Simulation summary

hexagonal La2O3, calcium–vacancy complex (Ca_La–Va_La), ground-state configuration along the migration path by HSE06 (remark: the pair may not be bound; a rival form or path lies close; not checked against measurements) => relaxation volume (charge state -4, electron reservoir at the VBM) 10.6 Å3, defect relaxation volume in charge state -4 at EF = E_CBM 7.3 Å3
Ga-Zn-O in the amorphous phase (Ga:Zn at. ratio 5:1), Ga atom (bonded to 6 O; 3.56 Å from the defect) at interstitial H (charge -1; as H on metal; nearest metals Zn at 1.7 Å, Ga at 1.7 Å, Zn at 2.5 Å, Ga at 2.9 Å and Ga at 3.1 Å) by r2SCAN (remark: not checked against measurements; a learned potential made the glass; usually not the lowest form at this charge; without the cell's charged background, about 0.2 eV higher per unit of positive charge; with the core hole its sign may differ) => initial-state gallium 1s core-electron binding energy minus its mean value in the film without defects -0.62 eV, Ga 1s binding energy shift without final-state effects, relative to the same atom in the absence of the defect -0.31 eV
reaction Rh(cod)(Cp)* → Rh(cyclo[CCHCHCHCH])(cod)* + H* on Rh(211) precovered with 7.9 NH per nm², 1.78 nm² cell, cod: 1,5-cyclooctadiene by RPBE//rev-vdW-DF2 (remark: the reactant is unbound in this method, so this means little) => transition-state energy relative to the adsorbed reactant 1.13 eV
Ga-Zn-O in the amorphous phase (Ga:Zn at. ratio 2:1), O atom (bonded to 3 Ga; 2.51 Å from the defect) at interstitial H (charge -1; as a hydroxyl; nearest metals Ga at 2.5 Å, Ga at 2.7 Å, Ga at 3.1 Å, Ga at 3.3 Å and Ga at 3.3 Å) by HSE06 on r2SCAN geometries (remark: such values missed their lab check; a learned potential made the glass; metals trap two of the electrons; includes a lasting rearrangement of the glass) => ¹⁷O quadrupole coupling constant (C_Q) 4.92 MHz
Ga vacancy near the interface of an Al2SiO5 layer on a GaN(0001) substrate, 6.1 Å deep in GaN from interface 1, the Ga-polar (0001) face of GaN in contact with Al2SiO5, 4-fold N coordinated by TASK (remark: one site in one model; one charge is only metastable; the defect moves or rebonds away from this site; not converged with the cell's size; an unsure charge correction; the same calculation in HSE06 missed its lab check) => defect transition level (+4/+3) above EV of GaN -0.49 eV
cubic ScAl in #221, vacancy-assisted lithium migration, substitutional on the Al site, paired with V_Al by optB86b-vdW on r2SCAN geometries (remark: the same calculation in r2SCAN missed its lab check; the whole cell distorts, so it may depend on the cell's size; an upper bound) => activation energy for diffusion with a frozen-in vacancy concentration 2.71 eV
In-Zn-O in the amorphous phase (In:Zn at. ratio 2:1), O atom (bonded to 2 In and 2 Zn at 1.98 to 2.23 Å), defect-free quenched configuration #6 by HSE06 on r2SCAN geometries (remark: such values missed their lab check; a learned potential made the glass) => ¹⁷O quadrupole coupling constant (C_Q) 1.50 MHz
GaN, beryllium–silicon complex (Be_Ga–Si_Ga), charge 0, atom: Si with 4 N at 1.75 to 1.81 Å, part of the defect by PBEsol ΔSCF on r2SCAN geometries (remark: such values missed their lab check; the frozen core may make Si's shifts 10 to 20% too large) => Si 2p core-level shift with respect to Si_Ga in the +1 charge state -0.51 eV
the sublimation Mg2(C9H21Si2)4(s) → Mg2(C9H21Si2)4(g) (C9H21Si2 has SMILES C[Si](C)(C)C=C[CH-][Si](C)(C)C), molecular crystal, space group P21, 2 formula units per primitive cell by r2SCAN-D4//rev-vdW-DF2 (remark: the same calculation in rev-vdW-DF2 missed its lab check on differences between like compounds) => static energy of sublimation ΔE_sub, phonons and molecular vibrations excluded 172.8 kJ/mol, ΔH_sub(298 K) estimated as ΔE_static − 2RT 167.8 kJ/mol, D4 dispersion contribution to the static sublimation energy 137.1 kJ/mol
In-Ga-O in the amorphous phase (In:Ga at. ratio 1:1), In atom (bonded to 6 O; 3.88 Å from the defect) at an O vacancy (charge +2; the missing O was bonded to 1 In and 2 Ga; nearest metals Ga at 2.2 Å, Ga at 2.3 Å, In at 2.5 Å, Ga at 2.8 Å and Ga at 3.6 Å) by r2SCAN (remark: not checked against measurements; a learned potential made the glass; without the cell's charged background, about 0.2 eV higher per unit of positive charge; with the core hole its sign may differ) => initial-state indium 1s core-electron binding energy minus its mean value in the film without defects 0.34 eV, In 1s binding energy shift without final-state effects, relative to the same atom in the absence of the defect 0.36 eV
polar orthorhombic (Pca21) ZrO2 with Sc on 6.25% of the cation sites and Mo on 3.12% of the cation sites, stress-free, one quasi-random Zr29Sc2MoO64 cell, uniform polarization reversal with the polar and spacer layers swapping roles by r2SCAN+rVV10 (remark: the band's highest image may be no saddle; another path to the same state is lower) => volume per cation site at the transition state 36.74 Å3, computed electronic band gap (at the transition state) 2.77 eV
wet-etch step in which HF and H3O⁺ in water jointly break the Sc-N bond of the ScN cluster model ScCl2(H2O)-NHSc(OH)2(H2O), via initial addition of the incoming ligand to the metal, 1 M etchant as a preformed complex, 3 added explicit waters by ωB97M-V/SMD//B3LYP-D4 (remark: this method missed its lab check; the change with temperature is unreliable; a structure keeps a stray imaginary mode; rough, as its top isn't a saddle; the metal has fewer neighbors than in many solids, so may react far more easily than its film; the metal may hold too few waters; ωB97M-V's barriers on metals are below measured ones; forms with a further bridge, which can be much lower, were left out) => ΔG‡ at 80 °C (maximum rise in G from the reactants or any prior minimum) 69.3 kJ/mol, log10 of the reaction rate per bond in 1/s from the Eyring equation at 80 °C with the preassociated etchant complex at 1 M 2.6
cubic Si in #227, interstitial hafnium atom at a pure-edge Lomer dislocation, Burgers vector 1/2⟨110⟩, line along ⟨110⟩, glide plane (001), core structure: 5/7 ring, one defect per 15.4 Å of line by r2SCAN (remark: the crystal between the cell's cores is strongly sheared) => dNN(Hf) at the dislocation core, q = 0 2.61 Å, net atomic charge of Hf at the dislocation core from Löwdin population analysis, charge state 0 0.51 e, lowest-energy site to core center distance (q = 0) 1.6 Å, Voronoi excess volume, before segregation, of its most favourable core site at charge 0 11.7 %
wurtzite-structure GaN with 33.3% of its cation sites occupied by Lu, (0001) film, εxx = εyy = +1%, single SQS cell (Ga32Lu16N48) by r2SCAN+rVV10 => average bond length lav of Lu 2.178 Å
β-Ga2O3 in C2/m, Li on Ga's site next to Zr on Ga's site, charge +1, spin 1, on the Ga site with 4 O at a mean 1.84 Å and the Ga site with 6 O at a mean 2.00 Å, about C1 symmetry, nucleus: O with 2 Ga at 1.89 to 2.01 Å and 1 Li at 1.92 Å, 2.99 Å from the atom with the most spin by r2SCAN on HSE06 geometries (remark: in a test radical the isotropic part was over 25% off the all-electron value) => isotropic hyperfine parameter a for ¹⁷O -51.1 MHz, axial component of the ¹⁷O hyperfine tensor, (A∥ − A_iso)/2 -58.5 MHz
amorphous In-Ga-Zn oxide (In:Ga:Zn = 2:1:2), Zn atom (bonded to 4 O at 1.85 to 2.08 Å), defect-free, quenched sample 5 by HSE06 on r2SCAN geometries (remark: such values missed their lab check; a learned potential made the glass) => ⁶⁷Zn NQCC (C_Q) -32.0 MHz
interstitial O near the interface of Al2O3 on cation-terminated In0.5Ga0.5As(001), 0.7 Å into the In0.5Ga0.5As from interface 2, the lower cation-terminated (001) face of In0.5Ga0.5As against Al2O3, bonded to 1 Al + 1 Ga + 1 In at charge 0, bonded to 1 Al + 1 Ga at charge -2 by HSE06 (remark: one site in one model; one charge is only metastable; the defect moves or rebonds away from this site; this method missed its lab check) => defect transition level (0/-1) above EV of In0.5Ga0.5As 1.26 eV, CTL (0/-1) depth below the In0.5Ga0.5As CBM -0.74 eV, thermodynamic transition level ε(0/-1) relative to the valence band maximum of amorphous Al2O3 3.22 eV, energy from the 0/-1 transition level up to the amorphous Al2O3 CBM 2.21 eV
isolated Fe adatom at a close-packed step edge of Pt(100) by r2SCAN+rVV10 (remark: this method missed its lab check on metal adatoms; the program warned about an electronic state) => atomic adsorption energy at the ascending step edge, relative to the free atom (negative if bound) -5.705 eV
interfacial Ge at coincident Ru(0001)/3C-SiC(111) (Si-terminated), one solute per 0.76 nm² of interface, lattice-matched at 4:3 surface cells with a 30° twist, mismatch strain of 1.4% and 1.4% taken up by SiC by RPBE (remark: the same calculation in r2SCAN missed its lab check; an idealized interface, with no sites tried inside the SiC; includes a transfer of charge that parted faces wouldn't have) => free-surface minus interface segregation energy per solute atom (Rice-Wang, negative = embrittling), with the solute on the SiC fracture surface -1.04 eV
hexagonal Ti3SiC2 in #194, palladium in an interstitial position (Pd_i) by RPBE on r2SCAN geometries (remark: not checked against measurements) => solution energy of Pd relative to bulk Pd 0.48 eV
a free-standing (101) film of 6 cation layers cut from tetragonal (P42/nmc) ZrO2, indexed on a 3.6 × 3.6 × 5.2 Å cell, bare, doped with 2 Dy for Zr and 1 O vacancy per 45 Å² cell, dopants in the outermost cation layer by one-shot HSE06 on r2SCAN+rVV10 orbitals and geometries (remark: the same calculation in r2SCAN+rVV10 missed its lab check; the doped film is only metastable with the dopants in the middle) => Dy segregation energy from the middle of the slab, negative values favourable -0.504 eV per Dy
hydroxylated monoclinic-phase ZrO2(-111) at 2.3 terminal OH, 2.3 bridging OH and 2.3 H2O per nm², reaction O-H* + WF6 → O-WF5* + HF (first ligand exchange), A_cell = 1.33 nm² by rev-vdW-DF2//r2SCAN+rVV10 (remark: r2SCAN+rVV10 missed its lab check on barriers; a higher saddle may lie on the way; the saddle covers only a later part of the step) => reaction barrier with respect to the adsorbed initial state 0.50 eV, energy of the activated complex with the isolated reactants taken as zero -0.87 eV, overall energy barrier including desorption (largest rise from any state to a subsequent one) 0.55 eV
solid Fe(C5H4SiMe3)2 (C5H4SiMe3 has SMILES C[Si](C)(C)c1cc[cH-]c1), molecular crystal, space group P21/c, Z = 2 in the primitive cell by rev-vdW-DF2 (remark: this method missed its lab check on differences between like compounds; melting and decomposition are ignored; this method overstates metal-organics' vapor pressures, on average over tenfold; this functional's sublimation energies depend on the pseudopotentials) => log10 vapour pressure (Pa) at 25 °C -1.7, log10 vapour pressure (Pa) at 50 °C -0.2, log10 vapour pressure (Pa) at 100 °C 2.2, log10 vapour pressure (Pa) at 150 °C 4.1, temperature at which the vapour pressure of the solid reaches 1 Torr 370 K
cubic OsAl in #221, suspended (110)-oriented film, 2.33 nm in thickness,, 11-layer slab by RPBE on rescaled r2SCAN geometries => density of states at the Fermi level 0.800 states/(eV atom)
HfSiO4 in I41/amd, P on Si's site next to Y on Hf's site, in its lowest form at each charge by DD-r2SCAN (remark: not checked against measurements) => defect relaxation volume for q = 0 6.6 Å3, slope of the defect formation energy versus biaxial strain in the (001) plane (tensile positive) for charge state 0 -192 meV/%, formation energy change per unit tensile strain under [100] uniaxial stress, defect charge 0 -91 meV/%
adsorbate-free Ir (111) facet, Co atom (in C10H9Co2O4; bonded to 3 C and Co, and to 2 Ir of the surface; one of 2 alike) of reacted dicobalt hexacarbonyl tert-butylacetylene (split into C10H9Co2O4 (on Ir), 2 × CO (on Ir) and H (on Ir)), coverage = 0.63/nm2 by r2SCAN on r2SCAN+rVV10 geometries (remark: other products may be lower) => Bader charge on Co in the ground state 0.54 e, final-state Bader charge of Co, including the core-hole charge 0.39 e, Bader electrons gained by the adsorbate upon core-hole creation (overestimates the charge transfer) 0.99
Ga-Zn-O in the amorphous phase (Ga:Zn at. ratio 1:5), O atom (bonded to 2 Ga and 2 Zn; 2.97 Å from the defect) at an O vacancy (charge 0; the missing O was bonded to 2 Ga and 1 Zn; nearest metals Ga at 1.5 Å, Ga at 1.5 Å, Zn at 2.1 Å, Zn at 3.0 Å and Zn at 3.4 Å) by HSE06 on r2SCAN geometries (remark: such values missed their lab check; a learned potential made the glass; the sign means little, as η is near 1) => ¹⁷O quadrupole coupling constant (C_Q) 2.94 MHz
substitutional hydrogen on an oxygen site, H_O, in amorphous indium silicon zinc oxide (In:Si:Zn = 3:1:2), EF = E_CBM, μ referenced to ½O2 and ½H2 by HSE06 (relaxed in HSE06) (remark: a learned potential made the glass; not checked against measurements; some of its traps are shallow in r2SCAN, and may ionise in a larger cell; at some sites another trap is over 1 eV lower) => standard deviation of the defect formation energy across sites (q = -1) 0.46 eV
reaction intermediate for Si–O bond cleavage by F⁻ in Si(OSiH3)(OH)2-OSiH3 (SiO2 cluster model) in aqueous solution, 4 further explicit waters, etchant at 1 mol/L, associative path; at this point: adduct by ωB97M-V/SMD//B3LYP-D4 => Wiberg bond index of the Si–O bond to the leaving group 0.54, partial charge on the central Si from IAO population analysis 1.89 e, IAO charge on the leaving O -1.02 e, WBI(Si–F, new bond) 0.45
alpha-Ta, substitutional phosphorus (P_Ta) by PBEsol (remark: this method missed its lab check) => ΔEf at a hydrostatic volume change ΔV/V0 = -1.5% -112 meV, ΔEf at a hydrostatic volume change ΔV/V0 = +1.5% 105 meV, change in defect formation energy at -2% biaxial strain in the (110) plane -209 meV, change in defect formation energy at +2% biaxial strain in the (110) plane 70 meV, formation energy change ΔE_form (uniaxial stress ∥ [100], -1% strain) -29 meV, formation energy change ΔE_form (uniaxial stress ∥ [100], +1% strain) 10 meV
amorphous oxide with a metal composition of In:Ga:Zn = 2:1:1, O atom (bonded to 1 In, 1 Ga and 2 Zn; 3.04 Å from the defect) at an O vacancy holding one H (charge -1; as H on metal; the missing O was bonded to 3 In and 1 Zn; nearest metals In at 1.8 Å, In at 2.1 Å, Zn at 2.2 Å, In at 2.3 Å and Ga at 3.2 Å) by HSE06 on r2SCAN geometries (remark: such values missed their lab check; a learned potential made the glass; it may ionize in a larger cell; metals trap two of the electrons, and in HSE06 such forms are almost never as stable as charge +1) => ¹⁷O quadrupole coupling constant (C_Q) 4.03 MHz
the gas-phase dissociative ionization e⁻ + SePhCl → SeCl + Ph⁺ + 2 e⁻ by PBE0-D3(BJ)//ωB97X-D3(BJ) (remark: not checked against measurements) => thermodynamic threshold (T = 0 K) 11.31 eV